Calculated properties

When the point defect Fe_i in orthorhombic Ru2Ge3 is calculated with r2SCAN meta-GGA (remark: for that concentration alone, with the framework broken), the Eb of one added Fe atom is -2.28 eV.

We ran r2SCAN meta-GGA on interstitial Fe in MgZr3N (space group Pm-3m) and found that its Eb of one added Fe atom is -2.16 eV, its lattice volume expansion due to a single iron interstitial is 7.2 Å^3 and its ΔM_tot of the cell on adding one Fe atom is 0.00 Bohr magnetons.